Calculated properties

According to HISS, the (001) surface of CsGaSe2 in C2/c (11.3 Å film) has a CBM depth below vacuum of 2.32 eV.